With r²SCAN, we obtain for ordered Mg₃.₅Zn₀.₅Pd (P3m1, trigonal) a density of states at the Fermi level of 0.36 per eV per atom. Calculations on GaCo₆Ti₅ (Immm, orthorhombic) with r²SCAN yield a mean atoms-in-molecules (AIM) basin volume for Ti of 9.6 Å3, a mean atoms-in-molecules (AIM) basin volume for Co of 15.7 Å3 and a mean atoms-in-molecules (AIM) basin volume for Ga of 14.2 Å3. With r²SCAN, we obtain for Ag8Zn2Al (C2/m) an enthalpy of formation of -0.02 eV atom⁻¹. With r²SCAN, we obtain for Pt₄Pd₃Mn (C2/m, monoclinic) an elastic tensor component C46 of -21.1 GPa.